Calculated properties

- monoclinic YLuTa2O8 (space group P2, #3): PBE polycrystalline transverse sound velocity 2.322 km/s, θD from elastic constants 330.8 K, harmonic mean of the directional hole effective masses 1.796 mₑ
- trigonal IrPtO4 (space group P-3m1, #164), neutral oxygen monovacancy (next to 3 Ir), 24-atom host supercell: PBE density of states within about 0.4 eV of the Fermi energy 0.340 states/eV per atom
- trigonal Ti3AlN4 (space group P3m1, #156), neutral lithium interstitial, 32-atom host supercell: r2SCAN density of states within about 0.4 eV of the Fermi energy 0.454 states/eV per atom
- rhombohedral ordered GaP0.25As0.75 (space group R3m, #160), (11-20) slab, 6.0 Å thick: PBEsol (remark: doubtful: it includes the strain energy of another functional's geometry) surface energy per unit area 0.78 J/m²